GaAlP2 [P-4m2] (-0.5% biaxial strain in the (001) plane) was studied in r2SCAN, where its V/N equals 20 Å^3/atom.
KNaHfF6 [P312] was studied in MS1, where its V/N equals 18 Å^3/atom.
BaGa [Cmcm] was studied in LDA (remark: doubtful: it relaxed to a cell whose proportions differ from the given one's by over 8%), where its V/N equals 32 Å^3/atom.
HfTiSi [P4/nmm] (+2.4% uniaxial strain along [110]) was studied in HSE06, where its V/N equals 17 Å^3/atom.
Within revTPSS, SrLaAu2Sb2 [P-3m1] is found to have a V/N of 27 Å^3/atom.
HfPdZn2 [F-43m] was studied in HSE06, where its V/N equals 16 Å^3/atom.
Within HSE06, K2CaZrS4 [P2/m] is found to have a V/N of 25 Å^3/atom.
Y2ZnIn [P4/mmm] (+2.4% uniaxial strain along [001]) was studied in HISS, where its V/N equals 25 Å^3/atom.
Mg2LaHgP3 [P6_3/mmc] (-1.2% uniaxial strain along [11-20]) was studied in LDA, where its V/N equals 23 Å^3/atom.
Within PET-OMAD-S (machine-learned potential), NaLiSe [P4/nmm] is found to have a V/N of 20 Å^3/atom.
Within mBEEF, BaSrCaFeSe6 [F-43m] is found to have a V/N of 28 Å^3/atom.
K2YO6Cl [Fm-3m] was studied in PBEsol, where its V/N equals 12 Å^3/atom.
Within HSE06, Zr2Mg [I4/mmm] is found to have a V/N of 24 Å^3/atom.
Within r2SCAN, CaPdPtGa2 [I-4m2] is found to have a V/N of 19 Å^3/atom.
Within PET-OMAD-S (machine-learned potential), Ga2PBi [P3m1] is found to have a V/N of 25 Å^3/atom.
Sc2ZnIn [Fm-3m] was studied in BEEF-vdW, where its V/N equals 21 Å^3/atom.